Simulation summary

Compound	Method	Result
gas-phase ligand-exchange reaction VOCl<sub>3</sub> + SiH<sub>2</sub>I<sub>2</sub> → VOCl<sub>2</sub>I + SiH<sub>2</sub>ClI	ωB97X-D3(BJ)	activation entropy at 298 K and 1 bar (from separated reactants, singlet path) -181.7 J/(mol K); zero-point contribution to the activation enthalpy (from separated reactants, singlet path) 3.1 kJ/mol
gas-phase reaction Si(NH<sub>2</sub>)(OCH<sub>3</sub>)<sub>3</sub> + NH<sub>3</sub> → Si(NH<sub>2</sub>)<sub>2</sub>(OCH<sub>3</sub>)<sub>2</sub> + CH<sub>3</sub>OH	ωB97X-D3(BJ)	activation entropy at 298 K and 1 bar (from separated reactants, singlet path) -182.0 J/(mol K); zero-point contribution to the activation enthalpy (from separated reactants, singlet path) 3.3 kJ/mol
gas-phase abstraction Pt(MeCp)(CH3)3 + O → Pt(cyclo[C(CH2)CHCHCHCH])(CH3)3 + OH	ωB97X-D3(BJ)	activation entropy at 298 K and 1 bar (from separated reactants, triplet path) -125.0 J/(mol K); zero-point contribution to the activation enthalpy (from separated reactants, triplet path) -13.1 kJ/mol
SiF4 + (CH3)2NNH2 → SiF3NHN(CH3)2 + HF (gas-phase protonolysis)	ωB97X-D3(BJ)	activation entropy at 298 K and 1 bar (from separated reactants, singlet path) -162.4 J/(mol K); zero-point contribution to the activation enthalpy (from separated reactants, singlet path) -5.7 kJ/mol